First-principles data

Task: estimate the r2SCAN with semicore states result for a Zn atom (bonded to 4 O at 1.93 to 2.11 Å) in a-GaZnO (Ga:Zn = 2:1) (quenched sample no. 3, free of defects) (remark: such values missed their lab check; a learned potential made the glass).
Answer: ⁶⁷Zn quadrupolar coupling constant C_Q 51.7 MHz

Task: estimate the PBEsol ΔSCF on r2SCAN+rVV10 geometries result for an F atom (bonded to Ru of the surface; F-surface Ru 2.01 Å) of reacted ClF3 (split into ClF2 (on Ru) and F (on Ru)) on Ru(0001), with a full layer of H in fcc hollows (coverage 0.99 per nm²) (remark: not checked against measurements; other products may be lower).
Answer: ΔE_B(F 1s) + Φ(adsorbate-free surface), relative to the average over 3 F bonded to Cl in gaseous ClF3 -6.00 eV

Q: What does r2SCAN on r2SCAN+rVV10 geometries give for an antipolar Pbca HfO2 (001) slab in vacuum (6 cation layers) (clean film indexed on a 10.0 × 5.2 × 5.0 Å cell, 1 La_Hf with 1 interstitial H per 52 Å² surface supercell, dopants just beneath the outermost cation layer) (remark: not checked against measurements; includes a move of the H to the surface)?
A: The energy of solution of hexagonal La2O3 with uptake of H2O and formation of monoclinic HfO2 is -0.611 eV per La and the vacuum-level offset of the doped film minus that of the undoped film (dopant-side face relative to the opposite face) is -0.99 eV.

Task: estimate the ωB97X-D3(BJ) result for gaseous AlH(GeH2CH3)(CH3).
Answer: permanent electric dipole moment (μ) 1.39 D

Task: estimate the binary-encounter-Bethe (BEB) theory on G0W0 levels//ωB97X-D3(BJ) result for gaseous i-Si4H10 (name: isotetrasilane) (remark: not checked against measurements).
Answer: electron energy at the ionization cross section maximum 56 eV

Q: What does HSE06 give for a P_O center in m-HfO2 (4e Wyckoff site with mixed coordination by hafnium (3) and oxygen (1), ⟨d⟩ = 2.19 Å over all neighbours) (remark: not checked against measurements)?
A: The most positive stable charge state is 7 e.

Q: What does optB88-vdW on rev-vdW-DF2 geometries give for an ordered monolayer of the carboxylic acid C7H6O2 (R-COOH → RCOO* + ½ H2, R = phenyl) on (111) face of bare platinum (coverage 4.28 molecules nm⁻², 2 per surface cell) (remark: not checked against measurements; noisy by about 0.05 eV)?
A: The φ (uncoated substrate) is 5.99 eV.

Q: What does HSE06 give for V_As–N_As in cubic GaAs (M_tot = 1 μ_B at q = 0, M_tot = 0 μ_B at q = -1, metastable state at q = 0) (remark: one charge is never the lowest (negative U); from an extrapolated curve; such values missed their lab check)?
A: The structural relaxation energy of the q = 0 state from the atomic positions of the q = -1 state is 0.55 eV.

Q: What does ωB97M-V//ωB97X-D3(BJ) give for the reactant complex of the gas-phase ligand exchange MoHCp(CO)3 + Al(CH3)3 → MoH(CH3)(CO)3 + Al(CH3)2Cp (singlet) (remark: not checked against measurements)?
A: The enthalpy change from the free reactants at 298 K is -38.9 kJ mol⁻¹.

Q: What does r2SCAN with semicore states give for a Ga atom (bonded to 5 O at 1.82 to 2.19 Å) in amorphous In-Ga oxide (In:Ga = 2:1) (defect-free, quenched sample 3) (remark: such values missed their lab check; a learned potential made the glass)?
A: The ⁷¹Ga quadrupole coupling constant (C_Q) is -28.9 MHz.

Task: estimate the RPBE//r2SCAN+rVV10 result for the reaction OH* + H2S → SH* + H2O (surface group's replacement) on hydroxylated bixbyite In2O3(111), with 3.4 bridging OH per nm² (1.78 nm² cell) (remark: not checked against measurements; a barrierless path may exist; the product isn't quite the equation's; the saddle may be that of another motion).
Answer: forward barrier from an intermediate state 0.18 eV, E_TS relative to separated reactants 0.00 eV, reverse barrier from an intermediate 0.46 eV and overall energy barrier including desorption (largest rise from any state to a later one) 0.18 eV

Task: estimate the RPBE result for oxygen vacancy (V_O) close to the interface between amorphous La2O3 and amorphous SiO2 (1.2 Å into the amorphous SiO2 from interface 1, total charge 0, reaction: Si-Si + H2 → Si-H + H-Si) (remark: one path at one site in one model; may include a change elsewhere in the stack; not checked against measurements).
Answer: initial-state energy, E_IS, with the lone neutral site and H2 in the gas phase as the energy zero 0.15 eV, saddle-point energy relative to the neutral site and H2 at infinite separation 2.38 eV and energy of the final state with respect to the neutral site plus free H2 0.18 eV

Task: estimate the ωB97X-D3(BJ) result for the transition state of the gas-phase protolysis Mo(NH2)Cl4 + NH3 → Mo(NH2)2Cl3 + HCl (doublet path).
Answer: absolute frequency of the imaginary mode 187 1/cm, net charge of the first reactant fragment from Hirshfeld population analysis -0.01 e and excess of spin-up over spin-down electrons on the first reactant's atoms 0.99

Task: estimate the r2SCAN with HSE06 band edges result for Sb on Mg's site in MgZn3Se4 [P-43m] (an ordered alloy, in the growth that favours it most, with chemical potentials relative to the elements of 0 eV for Sb and -2.46 eV for Mg) (remark: the defect may not keep this charge in a larger cell; not checked against measurements).
Answer: defect formation energy at the valence band maximum (q = -2) 7.77 eV and defect formation energy at the valence band maximum (q = -3) 10.87 eV

Q: What does rev-vdW-DF2//r2SCAN+rVV10 give for the reaction Ga* + 3 F* + CH3OH(g) → Ga vacancy + GaF2(OCH3)(g) + HF(g) at a top Ga atom (originally bonded to 6 F) on sixfold-coordinated site on GaF3(01-12) (2.01 nm² slab cell) (remark: r2SCAN+rVV10 missed its lab check on which materials etch)?
A: The ΔE_overall per atom removed is 3.80 eV.

Task: estimate the PBEsol ΔSCF on HSE06 geometries result for an O atom (bonded to 2 Si at 1.64 to 1.67 Å with an angle of 141°; 2.6 Å from the defect's centre; 0.4 Å into the Si from the interface) at a Si vacancy (charge -1; spin moment 1 μB; 2.9 Å into the Si from the interface) in a stack of SiO2-covered Si(110) (remark: atoms' shifts narrowly missed their lab check; one small model of the interface; includes this model's interface dipole).
Answer: initial-state term of the O 1s XPS chemical shift, measured from the mean peak position within the amorphous SiO2 layer of the model without the defect -0.01 eV and final-state contribution to the O 1s core-level shift relative to the mean line inside defect-free amorphous SiO2 -1.32 eV